crystal & space group & case & method & remark & result & measured \\
\hline
ordered InSb0.5As0.5 & P4/mmm & 3 + 3 superlattice & r2SCAN & - & density 6.884 g/cm³; mean distance to the nearest neighbour 2.855 Å; lattice constant a 4.182 Å; lattice constant c 17.64 Å; mean distance from As to its 6 nearest neighbours 2.907 Å; mean distance from Sb to its 6 nearest neighbours 2.998 Å & - \\
Pd4AlHfCd2 & P4/mmm & 1 + 1 superlattice & r2SCAN & - & density 10.78 g/cm³; mean distance to the nearest neighbour 2.760 Å; lattice constant a 4.622 Å; lattice constant c 6.170 Å; mean distance from Hf to its 8 nearest neighbours 2.817 Å; mean distance from Al to its 8 nearest neighbours 2.742 Å & - \\
Cd4AuRh & P4/mmm & - & r2SCAN & - & density 9.408 g/cm³; mean distance to the nearest neighbour 2.740 Å; lattice constant a 4.447 Å; lattice constant c 6.690 Å; mean distance from Cd to its 10 nearest neighbours 3.040 Å & - \\
ordered Hf0.5Ti0.5Ag & P4mm & 1 + 1 superlattice & r2SCAN & - & density 9.975 g/cm³; mean distance to the nearest neighbour 2.908 Å; lattice constant a 3.010 Å; lattice constant c 8.123 Å; mean distance from Ti to its 12 nearest neighbours 2.943 Å; mean distance from Hf to its 12 nearest neighbours 2.989 Å & - \\
IrCrNb2 & P4/mmm & - & r2SCAN & - & density 11.61 g/cm³; mean distance to the nearest neighbour 2.683 Å; lattice constant a 3.120 Å; lattice constant c 6.317 Å; mean distance from Ir to its 14 nearest neighbours 2.930 Å & - \\
Ta2Zr2In2AlGa & P4mm & 2 + 2 superlattice & r2SCAN & - & density 9.526 g/cm³; mean distance to the nearest neighbour 2.890 Å; lattice constant a 2.991 Å; lattice constant c 33.93 Å; mean distance from Al to its 12 nearest neighbours 2.925 Å; mean distance from Ga to its 12 nearest neighbours 2.899 Å & - \\
AgAuCu4 & C2/m & 2 + 2 superlattice & r2SCAN & - & density 11.43 g/cm³; mean distance to the nearest neighbour 2.605 Å; lattice constant a 11.57 Å; lattice constant b 3.678 Å; lattice constant c 7.632 Å; β of the conventional cell 90.02 ° & - \\
InCdPt10 & Cmmm & 2 + 2 superlattice & r2SCAN & - & density 18.97 g/cm³; mean distance to the nearest neighbour 2.789 Å; lattice constant a 4.017 Å; lattice constant b 12.04 Å; lattice constant c 15.77 Å; mean distance from In to its 12 nearest neighbours 2.827 Å & - \\
TiSeS & Imma & 1 + 1 superlattice & r2SCAN & - & density 4.168 g/cm³; mean distance to the nearest neighbour 2.471 Å; lattice constant a 7.029 Å; lattice constant b 7.234 Å; lattice constant c 9.959 Å; mean distance from S to its 3 nearest neighbours 2.433 Å & - \\
Ag2SnAsP & P2/c & 2 + 2 superlattice & r2SCAN & - & density 7.114 g/cm³; mean distance to the nearest neighbour 2.646 Å; lattice constant a 7.269 Å; lattice constant b 8.004 Å; lattice constant c 7.066 Å; β of the conventional cell 90.04 ° & - \\
GdKSe2 & R-3m & - & PBEsol & - & density 5.119 g/cm³; mean distance to the nearest neighbour 2.982 Å; lattice constant a 4.193 Å; lattice constant c 22.64 Å; mean distance from Se to its 3 nearest neighbours 2.884 Å & - \\
AuAgPt6 & P4/mmm & 2 + 2 superlattice & r2SCAN & - & density 19.46 g/cm³; mean distance to the nearest neighbour 2.807 Å; lattice constant a 3.977 Å; lattice constant c 15.92 Å; mean distance from Ag to its 12 nearest neighbours 2.808 Å; mean distance from Au to its 12 nearest neighbours 2.818 Å & - \\
ZnFe4Hf & F-43m & - & PBEsol & - & density 10.33 g/cm³; mean distance to the nearest neighbour 2.490 Å; lattice constant a 6.697 Å; mean distance from Hf to its 16 nearest neighbours 2.809 Å & - \\
ordered Mg0.5Zn0.5PbBi2 & P4/mmm & 1 + 1 superlattice & PBEsol & - & density 10.09 g/cm³; mean distance to the nearest neighbour 3.230 Å; lattice constant a 3.965 Å; lattice constant c 14.03 Å; mean distance from Mg to its 10 nearest neighbours 3.300 Å; mean distance from Zn to its 10 nearest neighbours 3.251 Å & - \\
ScPtPdCd & I-4m2 & - & r2SCAN & - & density 11.10 g/cm³; mean distance to the nearest neighbour 2.843 Å; lattice constant a 4.286 Å; lattice constant c 7.471 Å; mean distance from Cd to its 12 nearest neighbours 2.905 Å & - \\
RuInSn & P4/mbm & 1 + 1 superlattice & r2SCAN & - & density 9.120 g/cm³; mean distance to the nearest neighbour 2.760 Å; lattice constant a 6.402 Å; lattice constant c 5.946 Å; mean distance from Sn to its 15 nearest neighbours 3.311 Å; mean distance from In to its 15 nearest neighbours 3.330 Å & - \\
Mg2Ca6CN & P4/mmm & 2 + 2 superlattice & r2SCAN & - & density 1.991 g/cm³; mean distance to the nearest neighbour 2.731 Å; lattice constant a 5.092 Å; lattice constant c 20.27 Å; mean distance from N to its 6 nearest neighbours 2.519 Å; mean distance from C to its 6 nearest neighbours 2.565 Å & - \\
MgMnSe2 & P4/mmm & 3 + 3 superlattice & r2SCAN & not the ground state & density 4.818 g/cm³; mean distance to the nearest neighbour 2.730 Å; lattice constant a 3.866 Å; lattice constant c 16.41 Å; mean distance from Mg to its 6 nearest neighbours 2.735 Å; mean distance from Mn to its 6 nearest neighbours 2.733 Å & - \\
ordered Fe2CoSi0.5Ge0.5 & Pmn2_1 & 2 + 2 superlattice & r2SCAN & - & density 8.225 g/cm³; mean distance to the nearest neighbour 2.412 Å; lattice constant a 3.981 Å; lattice constant b 7.966 Å; lattice constant c 5.627 Å; mean distance from Ge to its 8 nearest neighbours 2.453 Å & - \\
AlCd2Rh4Ti & P4/mmm & - & r2SCAN & - & density 9.781 g/cm³; mean distance to the nearest neighbour 2.691 Å; lattice constant a 4.390 Å; lattice constant c 6.267 Å; mean distance from Cd to its 8 nearest neighbours 2.697 Å & - \\
Co4NbMn & F-43m & 1 + 1 superlattice & r2SCAN & - & density 8.582 g/cm³; mean distance to the nearest neighbour 2.487 Å; lattice constant a 6.671 Å; mean distance from Nb to its 16 nearest neighbours 2.797 Å; mean distance from Mn to its 16 nearest neighbours 2.796 Å & - \\
hcp tantalum metal & P6_3/mmc & - & r2SCAN & - & density 16.20 g/cm³; mean distance to the nearest neighbour 2.891 Å; lattice constant a 2.891 Å; lattice constant c 5.123 Å; mean distance from Ta to its 12 nearest neighbours 2.974 Å & Ta (Im-3m): density = 16.6 g/cm³ (bulk) \\
Pb3Fe2Mn4Ge3 & Pmma & 2 + 2 superlattice & PBEsol & - & density 9.715 g/cm³; mean distance to the nearest neighbour 2.520 Å; lattice constant a 8.889 Å; lattice constant b 4.282 Å; lattice constant c 10.52 Å; mean distance from Ge to its 6 nearest neighbours 2.558 Å & - \\
ordered Ta0.5Nb0.5Al3 & P4/nmm & 2 + 2 superlattice & r2SCAN & - & density 5.761 g/cm³; mean distance to the nearest neighbour 2.711 Å; lattice constant a 3.835 Å; lattice constant c 17.08 Å; mean distance from Ta to its 12 nearest neighbours 2.813 Å; mean distance from Nb to its 12 nearest neighbours 2.821 Å & - \\